DFT results

formula, space group, system, theory, remark, result
amorphous In-Ga-Zn-O (In:Ga:Zn = 2:2:1), -, "O atom (bonded to 2 Ga and 1 Zn at 1.84 to 1.95 Å), quenched, defect-free, sample ID 8", r2SCAN with semicore states, such values missed their lab check; a learned potential made the glass, quadrupole coupling C_Q of ¹⁷O 5.14 MHz
cyclo[CH2CH2CH2CH2CH2CH] adsorbed on Ru(10-15), -, -, rev-vdW-DF2, -, net Bader charge on the adsorbate -0.17 e; work function change on adsorption (one adsorbate per 1.35 nm²) -0.68 eV; highest harmonic wavenumber of the adsorbate 2983 cm-1
4H-carborundum, -, "fluorine atom occupying a carbon lattice site (F_C), 4H polytype, hexagonal C site, charge state -1, F relaxed off-center, free-carrier scattering neglected, defect concentration 1×10²⁰ cm⁻³", HSE06 (partly with r2SCAN force constants) + T-matrix and Boltzmann transport, "the same calculation in r2SCAN missed its lab check on dopants that give free carriers; from a small supercell, whose images affect the defect strongly", mean phonon-defect scattering rate from the mass change alone (2 THz) 0.0044 ns⁻¹; mean phonon-defect scattering rate from the mass change alone (3 THz) 0.023 ns⁻¹; mean phonon-defect scattering rate from the mass change alone (4 THz) 0.075 ns⁻¹; mean phonon-defect scattering rate from the mass change alone (6 THz) 0.44 ns⁻¹; mean phonon-defect scattering rate from the mass change alone (8 THz) 2.5 ns⁻¹; mean phonon-defect scattering rate from the mass change alone (12 THz) 2.6 ns⁻¹
wurtzite beryllium monoxide, P63mc, zinc at an interstitial site (Zn_i), HSE06, a lower state may be missing; a further charge may be stable; this method missed its lab check, lowest stable charge -4 e
"bare RuAl(110) following chlorine adsorption, 16.0 × 10¹⁴ cm⁻² Cl added", -, surface area of 1.00 nm² per cell, r2SCAN+rVV10, "a rebuilt layer, which a real surface needn't reach; r2SCAN+rVV10's magnetism here may be an artefact", mean Bader charge before the modification (lifted surface Al bonded to 4 Cl of the added atoms) 1.72 e; mean Bader charge after the modification (lifted surface Al bonded to 4 Cl of the added atoms) 2.46 e
BBB surface species on an Al3Ta(110) slab with aluminum termination, -, -, RPBE//rev-vdW-DF2, the same calculation in rev-vdW-DF2 missed its lab check, formation energy (against BH3(g) and H2(g)) -0.38 eV
hydroxylated α-Al2O3 (0001) facet with bridge-bonded OH at a surface concentration of 15.3/nm², -, "adsorbed product of the step O-H* + O-MoF5* → (O)2MoF4* + HF (earlier: MoF6 binds at O-H and loses F as HF), coverage 0.73 × 10¹⁴ cm⁻²", r2SCAN on r2SCAN+rVV10 geometries, the product may have lower forms, shift of the vacuum level by the adsorbate (relative to the adsorbate-free surface) 1.42 eV
free pair of neutral magnesium and rubidium atoms, -, "zero of energy at infinitely separated atoms, lowest electronic state obtained", scalar-relativistic CCSD(T), not checked against measurements, interaction energy (0.7 Å apart) 321.3 eV; interaction energy (0.8 Å apart) 202.1 eV; interaction energy (0.9 Å apart) 135.3 eV; interaction energy (1 Å apart) 94.77 eV; interaction energy (1.1 Å apart) 67.68 eV; interaction energy (1.2 Å apart) 48.58 eV
(101) surface of α-cristobalite SiO2 with a single-silanol density of 4.9 nm⁻², -, "surface O atom (bonded to Si, and to Si of the adsorbate; level with the adsorbate-free surface's top heavy atom) beside the adsorbed product of the step O-H* + SiMe3(NEt2) → O-SiMe2(NEt2)* + CH4, coverage 0.61 × 10¹⁴ cm⁻²", r2SCAN on r2SCAN+rVV10 geometries, the product may have lower forms, "Bader charge of O (ground state) -1.63 e; Bader charge of O (with the core hole, counting its charge) -0.91 e"
pristine (111) face of Cu2O, -, "ordered monolayer of the thiol C6HF5S (R-SH → RS* + H*, R = pentafluorophenyl, H* on a surface anion), coverage 2.15 molecules nm⁻², 2 per surface cell", BEEF-vdW on rev-vdW-DF2 geometries, this kind of calculation missed its lab check; such changes were mostly too negative; a non-stoichiometric surface may be more stable; includes a rearrangement of the surface, "change in work function on coating (the step in the vacuum level, with no band bending) 0.05 eV"
LuPt2Si, Pnma, "r2SCAN-optimized geometry, lattice parameters a > b > c", r2SCAN, -, ballistic conductance per area (across the (001) plane) 0.391 ×10¹⁵ S/m²; ballistic conductance per area (across the (100) plane) 0.250 ×10¹⁵ S/m²; ballistic conductance per area (across the (010) plane) 0.385 ×10¹⁵ S/m²; ballistic conductance per area (across the (110) plane) 0.312 ×10¹⁵ S/m²; ballistic conductance per area (across the (101) plane) 0.344 ×10¹⁵ S/m²; ballistic conductance per area (across the (011) plane) 0.360 ×10¹⁵ S/m²
interstitial Li inside the layer in free-standing monolayer 2H-MoTe2, -, -, HSE06, "the same atoms are lower as another defect; such sites, shapes and spins missed their lab check", "distance from the Li atom to its nearest neighbour, Mo (charge +1) 2.40 Å; Bader charge of the Li atom (charge +1) 0.79 e; net spin moment (charge 0) 3 μB; distance from the Li atom to its nearest neighbour, Mo (charge 0) 2.40 Å; Bader charge of the Li atom (charge 0) 0.80 e; distance from the Li atom to its nearest neighbour, Mo (charge -1) 2.38 Å"